Calculations on ZnMg3Se4 (space group Pmn21, #31) with HSE06 hybrid DFT yield a volume of 25.6 Å³ per atom.